Calculated properties

Task: estimate the DFT-HSE06 result for near-interface oxygen vacancy in a-La₂O₃/a-SiO₂ (2-coordinated site (all Si) in amorphous SiO₂, 3.3 Å away from interface 1) (remark: one site in one model; this method missed its lab check).
Answer: isotropic 29Si hyperfine parameter at the most spin-polarized atom in charge state +1 -1107.3 MHz

Q: What does DFT-HSE06 give for a V_Si(H)_2 complex in the near-interface region of HfO₂ on Si(001) (at a depth of 3.1 Å in Si, measured from interface 1 between its upper (001) face and HfO₂) (remark: one site in one model; this method missed its lab check)?
A: The isotropic 29Si hyperfine parameter at the most spin-polarized atom in charge state -1 is -412.4 MHz.

Q: What does DFT-HSE06 give for V_C near the interface of SiO₂ on the 4H polytype of SiC, (112̄0) face (4-fold Si-coordinated site in 4H-SiC, 5.3 Å away from interface 1) (remark: one site in one model; this method missed its lab check)?
A: The isotropic 29Si hyperfine parameter at the most spin-polarized atom in charge state +1 is -139.5 MHz.

Q: What does DFT-HSE06 give for an O vacancy with added H near the interface of SiO2 on the polar faces of Al0.25Ga0.75N (1.0 Å into the amorphous SiO2 from interface 1, the metal face, (0001), of Al0.25Ga0.75N against SiO2) (remark: one site in one model; this method missed its lab check)?
A: The isotropic 29Si hyperfine parameter at the most spin-polarized atom in charge state 0 is -1220.8 MHz.